At the r2SCAN meta-GGA level, the (10-10) surface of Be3N2 (P63/mmc) (4.9 Å film) shows an electron affinity of 1.92 eV.

At the DFT-LDA level, a (11-20) slab of KCuCl2 (~10 Å thick, indexed on the ordered crystal's axes, outermost K replaced by Na) shows an electron affinity of 2.97 eV.

According to r2SCAN meta-GGA, a nanosheet of ordered SnS1.5Se0.5 (Cm) (2-layer-thick film) (remark: doubtful) has an electron affinity of 5.41 eV.

According to r²SCAN+D3(BJ), a nanosheet of Hf2ZrS4Se2 (C2) (2-layer-thick film) has an electron affinity of 5.14 eV.

According to r²SCAN+rVV10, a (110)-oriented surface of SrPb2F6 (Immm) (10.1 Å thick layer) has an electron affinity of 1.97 eV.

According to vdW-DF3-opt1, a sheet of Hf4ZrSe10 (C2/m) (2 layers) has an electron affinity of 5.22 eV.

At the optB88-vdW level, the (001) surface of La2CrO6 (C2/c) (12.0 Å film) shows an electron affinity of 3.22 eV.

At the DFT-LDA level, a (010)-oriented surface of BeHgS2 (Pmn21) (22.9 Å thick layer) shows an electron affinity of 4.67 eV.

At the HSE06 hybrid DFT level, a (100)-oriented surface of SrCuSF (P4/nmm) (13.6 Å thick layer) shows an electron affinity of 1.78 eV.

At the HSE06 hybrid DFT level, the (100) surface of Rb2PdP2 (Cmcm) (6.5 Å film) shows an electron affinity of 0.73 eV.

According to PBEsol+D3, the (100) surface of InAl4N5 (I-4) (7.1 Å film) has an electron affinity of 5.23 eV.

According to HSE06 hybrid DFT, a (001)-oriented surface of FrCdI3 (C2/m) (12.2 Å thick layer) has an electron affinity of 2.52 eV.

According to LAK, a (010)-oriented surface of Ba3MgGe2 (Ibam) (23.0 Å thick layer) has an electron affinity of 1.81 eV.

At the r2SCAN meta-GGA level, a (11-20)-oriented surface of CsInBiH (P3m1) (9.5 Å thick layer) shows an electron affinity of 2.52 eV.

At the r2SCAN meta-GGA level, a (11-20)-oriented surface of layered LiRhO2 (6.1 Å thick layer) shows an electron affinity of 4.34 eV.

At the r²SCAN+SOC level, a (10-11)-oriented surface of Li2CaAg2As2 (R-3m) (3.7 Å thick layer) shows an electron affinity of 3.44 eV.